Computed values

Al1 Ni2 Ta1 in P4/mmm was studied in PET-OMat-S (machine-learned potential), where its ΔEf equals -0.43 eV atom⁻¹.